DFT results

cubic BAs (F-43m), substitutional aluminum on the boron site (Al_B), neutral; r2SCAN meta-GGA; direction-independent on-site spring constant k of aluminum 18.1 eV/Å²
3C-SiC (F-43m), Al on C's site, charge +3, 2 unpaired electrons, Al relaxed off the site, like an interstitial beside a vacancy; r2SCAN meta-GGA; on-site force constant of Al along the softest direction 11.9 eV/Å²; middle eigenvalue of the on-site force-constant matrix of Al 21.1 eV/Å²; on-site force constant of Al along the stiffest direction 21.1 eV/Å²